First-principles data

[PET-OMAD-S (machine-learned potential)] HfCuSiP (P4/nmm): polycrystalline shear modulus in the Voigt-Reuss-Hill approximation = 85.05 GPa, isotropic Young's modulus in the Voigt–Reuss–Hill (VRH) scheme = 213.5 GPa, second-order elastic constant C11 = 265.3 GPa, second-order elastic constant C12 = 108.7 GPa, second-order elastic constant C13 = 90.32 GPa, second-order elastic constant C33 = 210.8 GPa
[PBEsol] InAl2As2Bi (Pm): polycrystalline shear modulus in the Voigt-Reuss-Hill approximation = 25.68 GPa, isotropic Young's modulus in the Voigt–Reuss–Hill (VRH) scheme = 66.50 GPa, isotropic Poisson ratio (VRH) = 0.295, longitudinal acoustic velocity (polycrystalline average) = 4.050 km s⁻¹, v_t (polycrystal) = 2.185 km s⁻¹, Debye temperature from elastic constants = 241.6 K
[PET-OMat-S (machine-learned potential)] Ti2Se3 (R-3c): polycrystalline shear modulus in the Voigt-Reuss-Hill approximation = 47.73 GPa, isotropic Young's modulus in the Voigt–Reuss–Hill (VRH) scheme = 118.1 GPa, second-order elastic constant C11 = 116.8 GPa, second-order elastic constant C12 = 40.79 GPa, second-order elastic constant C13 = 57.05 GPa, second-order elastic constant C33 = 136.9 GPa
[MACE-MPA-0 (machine-learned potential)] Sc2BiSbO8 (Immm): polycrystalline shear modulus in the Voigt-Reuss-Hill approximation = 78.82 GPa, isotropic Young's modulus in the Voigt–Reuss–Hill (VRH) scheme = 203.4 GPa, isotropic Poisson ratio (VRH) = 0.290, longitudinal acoustic velocity (polycrystalline average) = 6.713 km s⁻¹, v_t (polycrystal) = 3.650 km s⁻¹, Debye temperature from elastic constants = 517.8 K
[MACE-MPA-0 (machine-learned potential)] MgGeAsP (I212121): polycrystalline shear modulus in the Voigt-Reuss-Hill approximation = 21.76 GPa, isotropic Young's modulus in the Voigt–Reuss–Hill (VRH) scheme = 58.64 GPa, ω_max(Γ) of the simulation cell = 338.6 1/cm, alloy formation enthalpy from the I-42d parent compounds MgGeP2 and MgGeAs2 = 5.624 meV atom⁻¹, isotropic Poisson ratio (VRH) = 0.347, longitudinal acoustic velocity (polycrystalline average) = 5.129 km s⁻¹
[MACE-MPA-0 (machine-learned potential)] Lu2Rh3Ge (R-3m): polycrystalline shear modulus in the Voigt-Reuss-Hill approximation = 55.94 GPa, isotropic Young's modulus in the Voigt–Reuss–Hill (VRH) scheme = 148.9 GPa, second-order elastic constant C11 = 237.6 GPa, second-order elastic constant C12 = 95.13 GPa, second-order elastic constant C13 = 102.4 GPa, second-order elastic constant C33 = 250.5 GPa
[PET-MAD-S 1.6 (machine-learned potential)] CuAu-ordered silver indium diselenide: polycrystalline shear modulus in the Voigt-Reuss-Hill approximation = 14.59 GPa, isotropic Young's modulus in the Voigt–Reuss–Hill (VRH) scheme = 39.74 GPa, second-order elastic constant C11 = 72.00 GPa, second-order elastic constant C12 = 28.48 GPa, second-order elastic constant C13 = 41.18 GPa, second-order elastic constant C33 = 67.93 GPa
[PET-OMat-S (machine-learned potential)] Ta2NbWC3 (R3m): polycrystalline shear modulus in the Voigt-Reuss-Hill approximation = 80.14 GPa, isotropic Young's modulus in the Voigt–Reuss–Hill (VRH) scheme = 219.2 GPa, second-order elastic constant C11 = 466.9 GPa, second-order elastic constant C12 = 162.4 GPa, second-order elastic constant C13 = 200.2 GPa, second-order elastic constant C33 = 418.2 GPa
[PBEsol] Ag2GeS2Se (Cmc21): polycrystalline shear modulus in the Voigt-Reuss-Hill approximation = 15.98 GPa, isotropic Young's modulus in the Voigt–Reuss–Hill (VRH) scheme = 44.10 GPa, isotropic Poisson ratio (VRH) = 0.380, longitudinal acoustic velocity (polycrystalline average) = 3.965 km s⁻¹, v_t (polycrystal) = 1.744 km s⁻¹, Debye temperature from elastic constants = 206.9 K
[PBEsol] AgGa2AsTe2 (I-4m2): polycrystalline shear modulus in the Voigt-Reuss-Hill approximation = 21.26 GPa, isotropic Young's modulus in the Voigt–Reuss–Hill (VRH) scheme = 56.40 GPa, second-order elastic constant C11 = 86.10 GPa, second-order elastic constant C12 = 29.35 GPa, second-order elastic constant C13 = 44.47 GPa, second-order elastic constant C33 = 79.83 GPa
[BLYP] Ba2ZrTiSe6 (Fm-3m): polycrystalline shear modulus in the Voigt-Reuss-Hill approximation = 21.28 GPa, isotropic Young's modulus in the Voigt–Reuss–Hill (VRH) scheme = 56.34 GPa, second-order elastic constant C11 = 78.25 GPa, second-order elastic constant C12 = 40.85 GPa, second-order elastic constant C44 = 23.19 GPa, isotropic Poisson ratio (VRH) = 0.324
[PET-OMAD-S (machine-learned potential)] MgBe2S3 (Cc): polycrystalline shear modulus in the Voigt-Reuss-Hill approximation = 39.36 GPa, isotropic Young's modulus in the Voigt–Reuss–Hill (VRH) scheme = 101.0 GPa, isotropic Poisson ratio (VRH) = 0.283, longitudinal acoustic velocity (polycrystalline average) = 7.510 km s⁻¹, v_t (polycrystal) = 4.128 km s⁻¹, Debye temperature from elastic constants = 537.1 K